According to PBEsol, hydrogen atoms inserted at random interstitial positions in scandium trialuminide (Pm-3m, cubic) (2.9 per 100 lattice sites, initial site selected by a machine-learning potential) (remark: the interstitials may not be on their most stable site) has a change in energy per interstitial if begun instead on the site that a DFT search chose of -0.05 eV.
According to PBEsol, oxygen atoms inserted at random interstitial positions in titanium disilicide (Cmcm, orthorhombic) (defect-to-lattice-site ratio 3.0:100) (remark: the interstitials may not be on their most stable site) has a change in energy per interstitial if begun instead on the site that a later DFT search found of -0.19 eV.
According to PBEsol, nitrogen atoms inserted at random interstitial positions in Ir-Al compound IrAl (Pm-3m, cubic) (2.8 per 100 lattice sites, initial site selected by a machine-learning potential) (remark: the interstitials may not be on their most stable site; many interstitials left their starting site) has a change in energy per interstitial if begun instead on the site that a DFT search chose of -0.03 eV.